{"formula": "tungsten monocarbide (WC)", "sg": "P-6m2", "case": "La substitutional on W (La_{W}), rich limits from the elemental reference phases or the onset of spontaneous vacancy formation, neglecting secondary compound phases", "xc": "PBEsol on r²SCAN geometries", "remark": "not checked against measurements; may not be converged with the cell's size", "solution energy of La under W-rich conditions, relative to bulk La [eV]": 6.83, "solution energy of La under C-rich conditions, relative to bulk La [eV]": 6.33}
{"formula": "AlMo3", "sg": "Pm-3n", "case": "Co substitutional on Al (Co_{Al}), rich limits from the elemental reference phases or the onset of spontaneous vacancy formation, neglecting secondary compound phases", "xc": "r2SCAN meta-GGA", "remark": "not checked against measurements", "solution energy of Co under Mo-rich conditions, relative to bulk Co [eV]": 0.59, "solution energy of Co under Al-rich conditions, relative to bulk Co [eV]": 1.62}
{"formula": "tantalum heminitride (Ta2N)", "sg": "P-31m", "case": "Sc substitutional on Ta (Sc_{Ta})", "xc": "r2SCAN meta-GGA", "remark": "not checked against measurements", "Sc impurity formation energy, referenced to bulk Sc and bulk Ta [eV]": -0.90}
{"formula": "an extra Pd atom in amorphous Ni50Ta50", "case": "relaxed from the largest voids, mean over sites", "xc": "RPBE on r²SCAN geometries", "remark": "not checked against measurements; a learned potential made the glass", "solution energy with respect to elemental bulk Pd [eV]": 0.22, "E_sol at the TS of the minimum-barrier hop (vs. bulk Pd) [eV]": 1.80}
{"formula": "zirconium(IV) carbide (ZrC)", "sg": "Fm-3m", "case": "Mg substitutional on Zr (Mg_{Zr})", "xc": "optB86b-vdW on r²SCAN geometries", "remark": "not checked against measurements", "Mg impurity formation energy, referenced to bulk Mg and bulk Zr [eV]": 4.53}
{"formula": "IrSi", "sg": "Pnma", "case": "Sb on Si's site, rich limits set by the pure elements or spontaneous vacancies, ignoring other compounds", "xc": "r2SCAN meta-GGA", "remark": "not checked against measurements", "solution energy of Sb under Ir-rich conditions, relative to bulk Sb [eV]": -0.03, "solution energy of Sb under Si-rich conditions, relative to bulk Sb [eV]": 1.43}
{"formula": "HfC", "sg": "Fm-3m", "case": "Os on C's site", "xc": "optB86b-vdW on r²SCAN geometries", "remark": "not checked against measurements", "heat of solution of osmium (references: bulk Os, diamond-phase carbon) [eV]": 7.80}
{"formula": "trinickel aluminide (Ni3Al)", "sg": "Pm-3m", "case": "bound Br–vacancy pair, with the vacancy on the Ni site,, Br neighboring 8 Ni and 4 Al, vacancy creation included, reference states: Br2(g) for added Br, elemental nickel for removed Ni", "xc": "PBEsol on rescaled r²SCAN geometries", "remark": "not checked against measurements; run without spin, though r2SCAN would give the crystal moments", "solution energy E_sol excluding zero-point energy [eV]": 2.28, "ZPE-corrected solution energy (ZPE from r2SCAN) [eV]": 2.29}
{"formula": "Ge atom inserted into amorphous Si2N2O", "case": "net charge +1, Fermi energy at midgap, cell average over ground-state sites", "xc": "DD-PBE0 on r²SCAN geometries", "remark": "not checked against measurements; a learned potential made the glass; the guest binds to a flaw of the glass in some cells", "insertion energy relative to an isolated Ge atom [eV]": -1.18}
{"formula": "pentatitanium trisilicide (Ti5Si3)", "sg": "P63/mcm", "case": "Hf substitutional on Ti (Hf_{Ti}), most favorable crystallographically distinct site", "xc": "RPBE on r²SCAN geometries", "remark": "not checked against measurements", "Hf impurity formation energy, referenced to bulk Hf and bulk Ti [eV]": -0.07}
{"formula": "gold (Au)", "sg": "Fm-3m", "case": "B interstitial defect (B_{i}), ground-state site, B–Au coordination number 6, boron uptake from B2H6 with H2 evolution", "xc": "r2SCAN meta-GGA", "remark": "this method missed its lab check on heats of solution", "solution energy E_sol excluding zero-point energy [eV]": 2.03, "dissolution energy including zero-point vibrational energy [eV]": 1.68}
{"formula": "an extra Sc atom in organosilicate glass (SiCOH) with one methyl group to three Si", "case": "charge +1, Fermi level at mid-gap, mean over cells' lowest sites", "xc": "r²SCAN+rVV10 on r²SCAN geometries", "remark": "not checked against measurements; the glass is a bond-switching model", "solution energy with respect to elemental bulk Sc [eV]": -0.57, "insertion energy relative to an isolated Sc atom [eV]": -4.77}
{"formula": "platinum dialuminide (PtAl2)", "sg": "Fm-3m", "case": "Os substitutional on Al (Os_{Al}), rich limits from the elemental reference phases or the onset of spontaneous vacancy formation, neglecting secondary compound phases", "xc": "optB86b-vdW on r²SCAN geometries", "remark": "not checked against measurements", "solution energy of Os under Pt-rich conditions, relative to bulk Os [eV]": 1.42, "solution energy of Os under Al-rich conditions, relative to bulk Os [eV]": 2.75}
{"formula": "Zn atom inserted into amorphous Y2O3", "case": "net charge +2, Fermi energy at midgap, cell average over ground-state sites", "xc": "r²SCAN+rVV10 on r²SCAN geometries", "remark": "not checked against measurements; a learned potential made the glass; the glass settled further in some cells", "solution energy with respect to elemental bulk Zn [eV]": -0.95, "insertion energy relative to an isolated Zn atom [eV]": -2.63}
{"formula": "interstitial Sn atom in Si-rich hydrogenated amorphous silicon nitride (a-SiN:H) containing 13 at.% H", "case": "net charge +2, Fermi energy at midgap, cell average over ground-state sites", "xc": "DD-PBE0 on r²SCAN geometries", "remark": "not checked against measurements; the glass is a bond-switching model", "insertion energy relative to an isolated Sn atom [eV]": 0.04}
{"formula": "tungsten mononitride (WN)", "sg": "Pm-3m", "case": "Sb substitutional on W (Sb_{W})", "xc": "RPBE on r²SCAN geometries", "remark": "not checked against measurements", "Sb impurity formation energy, referenced to bulk Sb and bulk W [eV]": 4.90}
{"formula": "Ni_i in a-SiOCN:H (11% H)", "case": "charge 0 e, most stable site in each amorphous cell, cell-averaged", "xc": "r2SCAN meta-GGA", "remark": "not checked against measurements; the glass is a bond-switching model", "solution energy with respect to elemental bulk Ni [eV]": 1.28, "insertion energy relative to an isolated Ni atom [eV]": -3.31}
{"formula": "titanium(III) nitride (TiN)", "sg": "Fm-3m", "case": "In substitutional on Ti (In_{Ti}), rich limits from the elemental reference phases or the onset of spontaneous vacancy formation, neglecting secondary compound phases", "xc": "RPBE on r²SCAN geometries", "remark": "not checked against measurements", "solution energy of In under Ti-rich conditions, relative to bulk In [eV]": 4.98, "solution energy of In under N-rich conditions, relative to bulk In [eV]": 3.22}
{"formula": "TaTiN2", "sg": "I41/amd", "case": "Ga substitutional on N (Ga_{N}), alloy with ordered site occupancies", "xc": "RPBE on r²SCAN geometries", "remark": "not checked against measurements", "solution energy of Ga relative to bulk Ga and N2 [eV]": 6.16}
{"formula": "tantalum disilicide (TaSi2)", "sg": "P6222", "case": "Pd substitutional on Ta (Pd_{Ta})", "xc": "r2SCAN meta-GGA", "remark": "not checked against measurements", "Pd impurity formation energy, referenced to bulk Pd and bulk Ta [eV]": 2.15}
{"formula": "NiSi", "sg": "Pnma", "case": "Bi on Ni's site, rich limits set by the pure elements or spontaneous vacancies, ignoring other compounds", "xc": "optB86b-vdW on r²SCAN geometries", "remark": "not checked against measurements", "solution energy of Bi under Ni-rich conditions, relative to bulk Bi [eV]": 6.11, "solution energy of Bi under Si-rich conditions, relative to bulk Bi [eV]": 5.12}
{"formula": "Ti2AlC", "sg": "P63/mmc", "case": "Hf on Al's site", "xc": "RPBE on r²SCAN geometries", "remark": "not checked against measurements", "Hf impurity formation energy, referenced to bulk Hf and bulk Al [eV]": 1.34}
{"formula": "Ge atom inserted into amorphous TiSi", "case": "initial guess: largest voids, structure relaxed, mean across sites", "xc": "r2SCAN meta-GGA", "remark": "not checked against measurements; a learned potential made the glass", "solution energy with respect to elemental bulk Ge [eV]": 0.51}
{"formula": "tungsten silicide (WSi2)", "sg": "I4/mmm", "case": "K substitutional on W (K_{W})", "xc": "PBEsol on r²SCAN geometries", "remark": "not checked against measurements; may not be converged with the cell's size", "K impurity formation energy, referenced to bulk K and bulk W [eV]": 7.70}
{"formula": "an extra Mn atom in hydrogenated amorphous silicon nitride (SiN:H) with 20% H", "case": "charge +3, Fermi level at mid-gap, mean over cells' lowest sites", "xc": "HSE06 on r²SCAN geometries", "remark": "not checked against measurements; the glass is a bond-switching model; the guest binds to a flaw of the glass in some cells", "insertion energy relative to an isolated Mn atom [eV]": 1.46}
{"formula": "Sb atom inserted into amorphous Ti42Si8N50", "case": "initial guess: largest voids, structure relaxed, mean across sites", "xc": "RPBE on r²SCAN geometries", "remark": "not checked against measurements; a learned potential made the glass; the glass settled further at some sites", "solution energy with respect to elemental bulk Sb [eV]": 0.73}
{"formula": "ruthenium monoaluminide (RuAl)", "sg": "Pm-3m", "case": "Ir substitutional on Ru (Ir_{Ru}), rich limits from the elemental reference phases or the onset of spontaneous vacancy formation, neglecting secondary compound phases", "xc": "r2SCAN meta-GGA", "remark": "not checked against measurements", "solution energy of Ir under Ru-rich conditions, relative to bulk Ir [eV]": -0.94, "solution energy of Ir under Al-rich conditions, relative to bulk Ir [eV]": -2.37}
{"formula": "dinickel silicide (Ni2Si)", "sg": "Pnma", "case": "Ge substitutional on Ni (Ge_{Ni}), most favorable crystallographically distinct site", "xc": "r2SCAN meta-GGA", "remark": "not checked against measurements", "Ge impurity formation energy, referenced to bulk Ge and bulk Ni [eV]": 2.63}
{"formula": "Zn atom inserted into amorphous ZrSiO4", "case": "charge 0 e, most stable site in each amorphous cell, cell-averaged", "xc": "DD-PBE0 on r²SCAN geometries", "remark": "not checked against measurements; a learned potential made the glass", "insertion energy relative to an isolated Zn atom [eV]": 0.38}
{"formula": "elemental rhodium (Rh)", "sg": "Fm-3m", "case": "substitutional Bi (Bi_{Rh})", "xc": "RPBE on r²SCAN geometries", "remark": "not checked against measurements", "Bi defect formation energy (reference: elemental bulk Bi) [eV]": 0.90}
{"formula": "tantalum(III) nitride (TaN)", "sg": "P-62m", "case": "Cd substitutional on Ta (Cd_{Ta}), most favorable crystallographically distinct site", "xc": "optB86b-vdW on r²SCAN geometries", "remark": "not checked against measurements; may not be converged with the cell's size", "Cd impurity formation energy, referenced to bulk Cd and bulk Ta [eV]": 4.17}
{"formula": "HfB2", "sg": "P6/mmm", "case": "interstitial Cr", "xc": "r2SCAN meta-GGA", "remark": "not checked against measurements; may not be converged with the cell's size; it pushes an atom of B off its site", "Cr defect formation energy (reference: elemental bulk Cr) [eV]": 10.16}